Simulation summary

a shorted capacitor of wurtzite Al0.67Sc0.33N (0001) between Al(111) electrodes, 8 cation planes thick, ordered alloy with zigzag chains of the rarer cation, fcc Al strained to fit the film, abrupt single-domain model, with 1/3 N removed and 1/3 O added for each outermost cation at its top interface, polarized away from the top interface, at the interface that the polarization points away from; r²SCAN+rVV10 (remark: not checked against measurements); surface density of contacts between the film's N and the electrode's Al 7.2 per nm²; shortest contact distance between film N and electrode Al atoms 1.95 Å; mean interfacial bond length between film N and electrode Al 1.95 Å; surface density of contacts between the film's Sc and the electrode's Al 10.9 per nm²; shortest contact distance between film Sc and electrode Al atoms 2.94 Å; mean interfacial bond length between film Sc and electrode Al 3.18 Å
a shorted capacitor of wurtzite AlN (0001) between RhAl(110) electrodes, 8 cation planes thick, CsCl-type RhAl strained to fit the film, abrupt single-domain model, at the interface that the polarization points away from; r²SCAN+rVV10 (remark: not checked against measurements; the electrode is strained by up to 6.4%); surface density of contacts between the film's N and the electrode's Al 7.2 per nm²; shortest contact distance between film N and electrode Al atoms 1.91 Å; mean interfacial bond length between film N and electrode Al 1.96 Å; surface density of contacts between the film's N and the electrode's Rh 4.8 per nm²; shortest contact distance between film N and electrode Rh atoms 2.18 Å; mean interfacial bond length between film N and electrode Rh 2.23 Å